With DFT-PBEsol, we obtain for the band of the bend of OH bonded to two Hf (the 5th highest in wavenumber of 5 such; one mode per cell) at the reacting site after the step O-H* + TiCl4 → O-TiCl3* + HCl on hydroxylated m-HfO2(-111) with 2.3 terminal and 2.3 bridging OH groups per nm² (1.3 nm² cell) (remark: such values missed their lab check in r2SCAN+rVV10; the product may have lower forms) a wave number (harmonic) of 690 cm^-1.

Calculations on the band of the Al-N stretch of NH2 bonded to Al (mixed with the motion of the slab's own bonds; rock of NH2 bonded to Al; 4 modes per cell) at the reacting site before the step N-H* + Hf(NMe2)4 → N-Hf(NMe2)3* + HNMe2 on AlN(10-10) with 1 ML NH2 atop surface Al and 1 ML H atop surface N (one per site) (0.9 nm² cell) with r2SCAN+rVV10 yield an intensity-weighted average harmonic wavenumber of 729 cm^-1 and an ω_harm (D in place of H) of 703 cm^-1.

With rev-vdW-DF2, we obtain for the band of the O-H stretch of weakly hydrogen-bonded OH bonded to Si (2 modes per cell) at the reacting site before the step O-H* + O-HfBr3* → (O)2HfBr2* + HBr (earlier: HfBr4 binds at O-H and loses Br as HBr) on amorphous SiO2 with 4.1 OH per nm² (1.5 nm² cell) (remark: such values missed their lab check in r2SCAN+rVV10; one small patch, and a learned potential made the glass) an intensity-weighted average harmonic wavenumber of 3566 cm^-1.

With rev-vdW-DF2, we obtain for the band of the rock of CH3 bonded to Ga (the 2nd highest in wavenumber of 3 such; 2 modes per cell) at the reacting site after the step Ga(CH3)3(g) → Ga(CH3)2* + CH3* (at two bonded surface atoms (bare Si and bare Si)) on otherwise H-terminated Si(110) (1.3 nm² cell) (remark: the product may have lower forms) an intensity-weighted average harmonic wavenumber of 682 cm^-1.

With r2SCAN+rVV10, we obtain for the band of the C-H stretch of CH2 bonded to three Mo (the higher in wavenumber of 2 such; one mode per cell) at the reacting site after the step Me* → CH2* + H* (earlier: Me is adsorbed alone) on clean Mo(110) (1.1 nm² cell) (remark: such values missed their lab check in r2SCAN+rVV10; the product may have lower forms) a wave number (harmonic) of 3035 cm^-1, a band position with Morse anharmonic correction of 2901 cm^-1 and an ω_harm (D in place of H) of 2228 cm^-1.

Calculations on the band of the Mo-Cl stretch of Cl bonded to Mo (one mode per cell) at the reacting site after the step MoO2Cl2 → MoOCl2* + O* on clean Co(0001) (0.8 nm² cell) with r2SCAN+rVV10 (remark: such values missed their lab check in r2SCAN+rVV10; the product may have lower forms) yield a wave number (harmonic) of 391 cm^-1.

With DFT-PBEsol, we obtain for the band of the antisymmetric Ru-C stretch of C bonded to O and Ru (mixed with the skeletal bend at C bonded to three C and Ru; the higher in wavenumber of 2 such; one mode per cell) at the reacting site after the step Ru(dmbd)(CO)3 → Ru(dmbd)(CO)2* + CO (dmbd = 2,3-dimethylbutadiene) on (0001)-oriented α-Al2O3 with a hydroxylated surface (15.3 bridging OH sites/nm²) (1.4 nm² cell) (remark: such values missed their lab check in r2SCAN+rVV10; the product may have lower forms) a wave number (harmonic) of 496 cm^-1.

With DFT-PBEsol, we obtain for the silicon–oxygen complex (Si(Ge)–O(i)) in Ge (at the measured lattice, charge 0, Cs symmetry, local vibrational mode: the 3rd highest of 4, mainly a stretch of Ge-Si) a harmonic vibrational frequency (64-site supercell, single k-point) of 404 cm^-1.

With DFT (r2SCAN), we obtain for the lithium–lithium complex (Li(Zn)–Li(i)) in ZnO (charge 0, Cs symmetry, local vibrational mode: the 4th highest of 8, in a phonon gap) (remark: its lab check passed, but had no case like this; the structure may be metastable in r2SCAN) a wave number within the harmonic approximation of 361 cm^-1.

Calculations on a loss peak (mostly the O-H stretch of OH bonded to Ga and In; the lower in wavenumber of 2 such) in the infrared difference spectrum (after less before, reacting groups only, field normal to the surface, 20 cm-1 line width) of the step O-H* + AlMe3 → O-AlMe2* + CH4 on amorphous InGaZnO4 with 6.9 OH/nm² (1.2 nm² cell) with r2SCAN+rVV10 (remark: such values missed their lab check in r2SCAN+rVV10; one small patch, and a learned potential made the glass; the product may have lower forms) yield a wave number (harmonic) of 3773 cm^-1.

With PBEsol at r2SCAN's lattice, we obtain for lithium incorporated on the gallium sublattice in GaN (charge -2, C3v symmetry, local vibrational mode: the highest of 7, mostly of atoms other than the defect's Li, 2-fold degenerate) (remark: may lie within the host's longitudinal optical band) a wave number within the harmonic approximation of 734 cm^-1.

Calculations on the band of the scissor of NH2 bonded to Hf and Si (mixed with the scissor of NH2 bonded to Hf; 3 modes per cell) at the reacting site after the step N-HfCl2(NH2)* + NH3 → N-HfCl(NH2)2* + HCl (earlier: HfCl4 binds at N-H and loses Cl as HCl, then NH3 replaces the grafted group's Cl with NH2, releasing HCl) on β-Si3N4(0001) with surface densities of 6.0 nm⁻² for NH2 and 6.0 nm⁻² for NH (1.5 nm² cell) with r2SCAN+rVV10 (remark: such values missed their lab check in r2SCAN+rVV10; the product may have lower forms) yield an intensity-weighted average harmonic wavenumber of 1573 cm^-1 and an ω_harm (D in place of H) of 1167 cm^-1.

Calculations on the band of the bend of CH bonded to two C and Ru (mixed with the C-C stretch of CH bonded to two C and Ru; the 2nd highest in wavenumber of 7 such; 2 modes per cell) at the reacting site after the step C5H5* → C5H4* + H* (earlier: Cp is adsorbed alone) on clean Ru(0001) (1.0 nm² cell) with DFT-PBEsol (remark: such values missed their lab check in r2SCAN+rVV10; the product may have lower forms) yield an intensity-weighted average harmonic wavenumber of 1200 cm^-1.